DFT results

formula & space group & method & remark & top zone-centre optical mode [cm⁻¹] \\
\hline
tetragonal GaAl$_{2}$N$_{3}$ & I$\bar{4}$m2 & PBEsol & without LO-TO splitting & 768 \\